Simulation summary

formula, case, functional, remark, result
the reaction MoF5* → MoF4* + F* on Si-terminated Mo3Si(110), -, harmonic transition-state theory on rev-vdW-DF2, this method missed its lab check on barriers; a bond is so stretched that an adsorbate may be little more than its pieces; further bonds break past the saddle, "log₁₀(k_−1/s⁻¹), reverse step, per site with θ = 1 for each reacting adsorbate, T = 300 °C 3.9"
zinc-blende GaAs, "Ir incorporated on the Ga sublattice, with the pure elements as reservoirs", rev-vdW-DF2 with HSE06 band edges, not checked against measurements, formation energy with the Fermi level at midgap 2.18 eV; preferred defect charge q with the electron chemical potential at mid-gap 0.00 e